compound, system, theory, remark, result
gas-phase reaction GaH2(hmds) → GaH + SiMe3(NHSiMe3), hmds: bis(trimethylsilyl)amido, r2SCAN-D4//PBE0-D3(BJ), not checked against measurements, Δ‡H at 298 K (one step) 219.2 kJ mol⁻¹
the gas-phase reaction NbEt5 → NbEt4 + Et, -, CCSD(T)//PBE0-D3(BJ), not checked against measurements, bond strength as the dissociation enthalpy at T = 298 K 196.4 kJ mol⁻¹
Si(100)-2×1 slab with the dangling bond of every dimer atom saturated by one H, "reaction Si-H* + TaCl5 → Si-TaCl4* + HCl (ligand exchange on a hydrogen-ended surface), 1.18 nm² surface cell", HSE06-D3(BJ)//r2SCAN+rVV10, not checked against measurements, "reactant adsorption energy (negative if bound) -1.00 eV; E_rxn (non-interacting reactants to non-interacting products) 0.16 eV; ΔE (separated reactants → adsorbed products, before desorption) 0.01 eV; volatile by-product desorption energy 0.15 eV"
the reaction AlBr* → Al* + Br* on Al-terminated Al3Ta(110), -, RPBE//rev-vdW-DF2, the surface itself rearranges; the saddle is mainly another motion than the bond's breaking, energy barrier for the surface reaction from the adsorbed initial state 0.01 eV
TiN(001)/amorphous ZrO2/TiN(001) with an excess of 5.2 O atoms nm⁻², Zr atom (bonded to 8 O at 2.09 to 2.67 Å; bonded to the added O; 3.7 Å into the amorphous ZrO2 from the electrode's outer plane) at interstitial O (1.9 Å into the amorphous ZrO2 from the electrode's outer plane) in a stack, PBEsol ΔSCF on r2SCAN geometries, atoms' shifts narrowly missed their lab check; one small model of the interface; includes a wider rearrangement of the stack, "Zr 3d core-level shift relative to the same atom in the defect-free structure 0.23 eV; Zr 3d ΔBE, initial-state part (with defect minus without, same atom) 0.28 eV; ΔEB^final(Zr 3d), screening term only, vs. the same atom without the defect -0.05 eV"
bcc Ta, "Ni-vacancy complex (NiTa–VTa), in the lowest-lying minimum on its diffusion path", PBEsol, this method missed its lab check, relaxation volume -15.3 Å3
CuCl2 (001) surface, "reaction Cu* + 2 Cl* + 2 CH3CN(g) → Cu vacancy + CuCl2(CH3CN)2(g) at a top Cu atom (originally bonded to 4 Cl), surface unit cell of 1.67 nm²", rev-vdW-DF2//r2SCAN+rVV10, not checked against measurements; a lower magnetic state may exist; its electronic state is in doubt, overall reaction energy per atom removed 1.71 eV
Mo–H bond scission of MoH* to Mo* + H* over Mo(321), -, RPBE//rev-vdW-DF2, this method puts whole depositions too far uphill, reaction energy with each species adsorbed separately -0.10 eV
theta-Al2O3, "interstitial H diffusion, path: the lowest for long-range travel along one line, charge -1", PBEsol, not checked against measurements, "ΔP_min, lowest principal value of the transition-state elastic dipole tensor less the orientational average of the ground-state one (P > 0 for expansion) -9.1 eV; ΔP2 (ΔP1 ≤ ΔP2 ≤ ΔP3), principal values of the saddle-point elastic dipole minus the orientation-averaged ground-state dipole, positive = expansive 3.6 eV; largest principal value of the saddle-point elastic dipole tensor relative to the orientationally averaged ground-state dipole tensor (positive for lattice expansion) 9.2 eV"
bond scission of adsorbed HCHO that gives CH2* and O* on iridium (211), -, optB88-vdW//rev-vdW-DF2, not checked against measurements, reaction energy with each species adsorbed separately -0.67 eV
bare TiN (100) substrate, "surface Ti atom (bonded to 5 N, and to F of the adsorbate; 0.1 Å below the adsorbate-free surface's top heavy atom) beside reacted hexafluoroacetylacetone (enol) (split into C5H2F5O2 (on Ti) and F (on Ti)), θ = 0.86 nm⁻²", PBEsol ΔSCF on r2SCAN+rVV10 geometries, "its lab check passed, but had no case like this; its calibration, in a metal, may not carry over; other products may be lower", "EB(Ti 2p3/2) (EF = 0, calibrated to one experimental line) 454.87 eV"
adsorbed layer of C atoms on Si-terminated CoSi2(111), 1.12 nm² surface supercell, r2SCAN+rVV10//rev-vdW-DF2, "not checked against measurements; the surface itself rearranges; at best metastable in rev-vdW-DF2; may be far too high, as forms that rebuild the surface were set aside", "E_form per adsorbate (mean, 11.7 nm⁻², reference states CH4(g), H2(g)) 2.67 eV"
interstitial H in amorphous Ga-Zn-O with an Ga/Zn atomic ratio of 1/1, "charge: +1, geometry: hydroxyl, O–Ga: 1.86 Å, O–Zn: 1.95 Å, H to next O: 2.1 Å", r2SCAN, a learned potential made the glass; this method's wavenumbers just missed their lab check, harmonic wavenumber of the O–H stretching mode 3594 cm-1; O-H bond length 0.973 angstrom; Bader charge on H 0.62 e
the reaction cyclo[CH(O)CHCHCHCHCHCHCH]* + O* → cyclo[C(O)CHCHCHCHCHCHCH]* + OH* on Cu(111), -, harmonic transition-state theory on optB88-vdW//rev-vdW-DF2, the same calculation in rev-vdW-DF2 missed its lab check on barriers, "log₁₀(k1/s⁻¹), forward step, per site with θ = 1 for each adsorbed reactant, T = 200 °C 5.1; log₁₀(k1/s⁻¹), forward step, per site with θ = 1 for each adsorbed reactant, T = 300 °C 6.6; log₁₀(k1/s⁻¹), forward step, per site with θ = 1 for each adsorbed reactant, T = 400 °C 7.7; common logarithm of the rate constant of the back reaction in s⁻¹ per site, at 300 °C and unit coverages -3.3"
SiH4(ads) on freestanding ML-WS2, "molecular adsorption, coverage 0.72 nm⁻²", rev-vdW-DF2//r2SCAN+rVV10, not checked against measurements, Ead (negative values indicate attraction to the surface) -0.19 eV
an isolated pair of neutral V and Cr atoms, "lowest electronic state found, head-on collision, by centre-of-mass energy", scalar-relativistic r2SCAN, not checked against measurements, distance of closest approach r0 at E = 300 eV 0.687 angstrom; distance of closest approach r0 at E = 1000 eV 0.504 angstrom; distance of closest approach r0 at E = 3000 eV 0.3379 angstrom